LaCl3 (10-10), reaction La* + 3 Cl* + 3 CH3OH(g) → La vacancy + La(OCH3)3(g) + 3 HCl(g) at a top La atom (originally bonded to 8 Cl), A = 1.96 nm² per surface cell by RPBE//r²SCAN+rVV10 (remark: r2SCAN+rVV10 missed its lab check on which materials etch) → ΔE_overall per atom removed 3.93 eV
Ni_i in amorphous MgSiO3, q = 0, mean over supercells by r²SCAN+rVV10 on r²SCAN geometries (remark: not checked against measurements; a learned potential made the glass) → overall barrier to travel 10 Å from the most stable position 1.62 eV
InAs(110) (clean surface), O atom (in CH3O; bonded to C, and to In of the surface) of the adsorbed product of the step MeOH → OMe* + H* (MeOH dissociates at a bond to H), at a coverage of 0.64/nm² by r²SCAN ΔSCF on r²SCAN+rVV10 geometries (remark: not checked against measurements; the product may have lower forms) → O 1s CLS (ref. O bonded to H and C in MeOH gas) -4.66 eV, initial-state part of the O 1s shift (relative to O bonded to H and C in gaseous MeOH) -1.13 eV, final-state (screening) part of the O 1s shift (relative to O bonded to H and C in gaseous MeOH) -3.53 eV
non-crystalline In2O3, one H2O molecule, lowest-energy solute site in one amorphous cell, centred 2.3 Å from the nearest atom of the solute-free host, minimum solute–host separation r(H–O) = 1.50 Å by PBE0-D3(BJ) on r²SCAN+rVV10 geometries (remark: not checked against measurements; a learned potential made the glass; for the intact gas, which may also react with the glass; the energy may include a settling of the glass) → ΔE_sol (free gas → dissolved state, negative if exothermic) -1.11 eV
bare (10-10)-oriented AlN surface, ordered monolayer of the amine C10H6F17N (R-NH2 → RNH2*, R = 1H,1H,2H,2H-perfluorodecyl), 2-molecule cell, 2.59 molecules/nm² by rev-vdW-DF2 (remark: this kind of calculation missed its lab check; such changes were mostly too negative; protons moved, so the layer isn't quite the equation's product) → ΔΦ (vacuum level shift, no band bending) -0.57 eV
the gas-phase protolysis WH2Cp2 + HBr → WHCp2Br + H2 by r²SCAN-D4//ωB97X-D3(BJ) (remark: the same calculation in ωB97M-V missed its lab check on activation energies) → singlet TS enthalpy relative to isolated reactants (T = 298 K) 85.6 kJ mol⁻¹
low quartz (silicon(IV) oxide), Hf–C defect pair (Hf_Si–C_Si), ground-state configuration in each charge state by r2SCAN meta-GGA (remark: not checked against measurements) → lowest eigenvalue of the elastic dipole tensor in charge state 0 (positive for lattice expansion) -6.4 eV, middle principal value of the elastic dipole tensor Pij at q = 0 (positive = expands the crystal) -1.4 eV, elastic dipole tensor, max. principal value (q = 0, > 0 for expansion) 6.1 eV
diffusion of V_O along the (-101) twin interface in monoclinic-phase HfO2, net charge 0 e by DFT (PBEsol) (remark: the same calculation in r2SCAN missed its lab check; not relaxed in its magnetic state) → defect segregation energy, E_seg, from the HfO2 bulk to the boundary (negative for attraction) -0.16 eV
Mn_Si substitutional defect at the (011) twin boundary of MnP-type NiSi, boundary loaded with 1.51 solute atoms per nm² by DFT (PBEsol) (remark: not checked against measurements; the solute's site lies off the boundary plane) → minimum E_seg with respect to an equivalent bulk NiSi site (negative if bound) 0.15 eV
bare Ru(0001) surface, ordered monolayer of the amine C18H39N (R-NH2 → RNH2*, R = octadecyl), 1-molecule cell, 3.97 molecules/nm² by rev-vdW-DF2 (remark: this kind of calculation missed its lab check) → monolayer thickness (top atom of the uncoated surface to top atom of the molecules, excluding H) 17.9 Å
monoclinic gallium sesquioxide, vacancy–S defect pair (V_O–S_O), O sites: CN = 3 to Ga, d_avg = 1.91 Å, and CN = 3 to Ga, d_avg = 1.91 Å, M = 0 μB (q = +2), 1 μB (q = +1), metastable at q = +2 by HSE06 hybrid DFT (remark: one charge is never the lowest (negative U); one vibration describes it poorly; the host also self-traps holes; from an extrapolated curve; such barriers missed their lab check, and real ones can be far lower) → ΔEb for h⁺ capture (Marcus), initial charge state +1 0.40 eV
the gas-phase silylation NbBr5 + SiHCl3 → Nb(SiCl3)Br4 + HBr by transition-state theory with Eckart tunneling on r²SCAN-D4//ωB97X-D3(BJ) (remark: not checked against measurements) → log₁₀ of the rate coefficient in cm³ molecule⁻¹ s⁻¹ at 100 °C in the high-pressure limit -32.5, log₁₀ of the rate coefficient in cm³ molecule⁻¹ s⁻¹ at 200 °C in the high-pressure limit -29.0, log₁₀ of the rate coefficient in cm³ molecule⁻¹ s⁻¹ at 300 °C in the high-pressure limit -26.7, log₁₀ of the rate coefficient in cm³ molecule⁻¹ s⁻¹ at 400 °C in the high-pressure limit -25.0
4H-SiC (P63mc), N on C's site next to O on C's site, on the hexagonal site of C and the quasi-cubic site of C, net spin 1 μB at charge 0 and 0 μB at charge -1, in a metastable form at charge -1 by HISS (remark: one charge is never the lowest (negative U)) → mass-weighted displacement ΔQ between charge states 0 and -1 2.42 amu^½ Å, ΔR_max between charge states 0 and -1 0.28 Å
surface-hydroxylated m-ZrO2(001) (7.5 OH_br/nm²), C atom (in C8H26HfN4; bonded to 3 H and N; one of 8 alike) of reacted Hf(NMe2)4 (turned into C8H26HfN4 (with H2 from the slab, on O)), at a coverage of 0.93/nm² by PBEsol ΔSCF on r²SCAN+rVV10 geometries (remark: not checked against measurements; other products may be lower) → core-level C 1s binding-energy shift relative to C bonded to 3 H and N in gaseous Hf(NMe2)4, a mean over 8 such atoms -0.11 eV
elementary step Si3H8(ads) + Cl(ads) → SiH3SiH2SiH2(ads) + HCl(ads) on Si-terminated Mo3Si(110) at a precoverage of 8.9 Cl nm⁻², lateral cell area: 1.35 nm² by rev-vdW-DF2 (remark: not checked against measurements; the layer rearranges into a higher form than its reference, and a lower one may exist; the surface itself rearranges; an adsorbed state may be short-lived) → reaction energy relative to isolated adsorbed species, without coadsorbate interactions 0.13 eV
amorphous InZnO_x (In/Zn = 1/5), O atom (bonded to 4 Zn; 3.14 Å from the defect) at an O vacancy holding two H (charge 0; as two H on metals; the missing O was bonded to 4 Zn; nearest metals Zn at 1.9 Å, Zn at 1.9 Å, Zn at 2.3 Å, Zn at 2.4 Å and Zn at 3.1 Å) by HSE06 on r²SCAN geometries (remark: such values missed their lab check; a learned potential made the glass; the sign means little, as η is near 1) → ¹⁷O quadrupolar coupling constant C_Q 2.79 MHz
oxygen vacancy (V_O) in amorphous indium zinc oxide with In:Zn = 1:1, 162-atom model no. 3, EF = E_CBM, chemical potential from ½O2 by r2SCAN meta-GGA (remark: a learned potential made the glass; not checked against measurements) → formation energy E^f[X^q] of the lowest-energy site, q = +2 1.12 eV
amorphous oxide with a metal composition of In:Ga:Zn = 10:1:1, In atom (with a share of the trapped electrons; neighbours O at 2.17, 2.19, 2.20 and 2.39 Å; nearest metal In at 2.97 Å; 1.95 Å from the defect) at an O vacancy with one H 3.6 Å away (charge -1; as H on metal; the missing O was bonded to 3 In and 1 Zn; the metals nearest to the vacant site are In at 1.7 Å, In at 2.0 Å, In at 2.3 Å, In at 3.5 Å and In at 3.9 Å) by HSE06 on r²SCAN geometries (remark: such values missed their lab check, which had only other elements; a learned potential made the glass; it may ionize in a larger cell; metals trap two of the electrons, and in HSE06 such forms are almost never as stable as charge +1) → nuclear quadrupole interaction constant C_Q(¹¹⁵In) -253 MHz, asymmetry ηQ of the quadrupole coupling tensor 0.73
wurtzite GaN (P63mc), Al on Ga's site next to Mg on Ga's site, charge -1 by r2SCAN meta-GGA (remark: such values missed their lab check) → initial-state N 1s core-level shift ΔEB with respect to the perfect crystal for the atom at 1.1 Å from the defect centre -1.38 eV, initial-state N 1s core-level binding-energy shift relative to the perfect crystal, averaged over 2 atoms 2.5 Å from the defect center -0.54 eV, initial-state N 1s core-level binding-energy shift relative to the perfect crystal, averaged over 2 atoms 2.6 Å from the defect center -1.14 eV, initial-state N 1s core-level shift ΔEB with respect to the perfect crystal for the atom at 3.3 Å from the defect centre -0.53 eV, initial-state N 1s core-level shift ΔEB with respect to the perfect crystal for the atom at 3.5 Å from the defect centre -1.12 eV
reaction OH* → H* + O* on Ru/Si-terminated CsCl-type RuSi(110) precovered with 13.4 O per nm², lateral cell area: 0.97 nm² by optB88-vdW//rev-vdW-DF2 (remark: the same calculation in rev-vdW-DF2 missed its lab check on clean surfaces' barriers; the layer has a lower arrangement that the search missed; the barrier may be too high, as the path starts above the reactants' lowest state; the surface itself rearranges; counts from the reactant's rearranged layer; the top may be too high, as its layer is in a higher form than the reactant's; may include a further rebuilding of the surface) → change in transition-state energy from the clean surface, with both energies relative to the gas 0.24 eV
SiH3N(CH3)2 on silicon-terminated tetragonal MoSi2(112) with a pre-existing N(CH3)2 coverage of 4.0 per nm², lateral cell area: 1.24 nm² by r²SCAN+rVV10//rev-vdW-DF2 (remark: the same calculation in rev-vdW-DF2 missed its lab check on clean surfaces; it binds differently on the clean surface) → change in adsorption energy relative to the clean surface (positive = weaker binding) 0.98 eV
V_O–S complex near the a-HfO2/a-In2O3 interface, 2.0 angstroms inside the HfO2 (amorphous) from interface 1 by HISS (remark: one site in one model; includes a wider rearrangement of the stack; the same calculation in HSE06 missed its lab check) → thermodynamic transition level ε(+6/+2) relative to the valence band maximum of amorphous In2O3 2.47 eV
thermal ALD of CoSi2 on Co/Si-terminated CoSi2(110) from Co2(CO)8, then Si3H8, doses: 10 Pa for 2 s then 100 Pa for 10 s, with 5 s purges by a mean-field microkinetic model on RPBE//rev-vdW-DF2 (worse than guessing on published processes) (remark: this model missed its lab check; growth from the precursor alone may be false; the model has no sink for the precursor's carbon, so any that stays limits growth; no sign that the precursor is stable; the window has gaps; a dose's limit may be the assumed depth at some temperatures) → T_max of the ALD window (temperature scan from 50 to 400 °C) 400 °C
C on Si's site near the interface of nitrided SiO2 on the polar faces of 4H-SiC, 1.1 Å into the 4H-SiC from interface 2, the C face, (000-1), of 4H-SiC against nitrided SiO2, at a site bonded to 2 C + 2 N by TASK (remark: one site in one model; includes a wider rearrangement of the stack; its rebonding leaves an atom further out short of a bond; not converged with the cell's size; the same calculation in HSE06 missed its lab check) → effective correlation energy U for defect charge q = +1 -0.14 eV